Computed values

rVV10 predicts that Pb3Zn2Se5 (#160) has an electron effective mass m* of 0.18 m0.
r2SCAN predicts that LuAlTa2O8 (#44) has an electron effective mass m* of 0.94 m0.
PBEsol predicts that LuCuO2 (P63/mmc) has an electron effective mass m* of 0.65 m0.
LAK gives CuAgZnSiSTe3 (#1) (remark: doubtful) an electron effective mass m* of 0.15 m0.
WC gives NaAlS2 (#164) an electron effective mass m* of 0.45 m0.
PBEsol gives Cd2MgHg2ZnS6 (#8) an electron effective mass m* of 0.11 m0.
PBEsol predicts that Ca2PbTe3 (P-3m1) (remark: doubtful) has an electron effective mass m* of 0.45 m0.
PBEsol+U gives Be2ZnHgS4 (P-42m) an electron effective mass m* of 0.20 m0.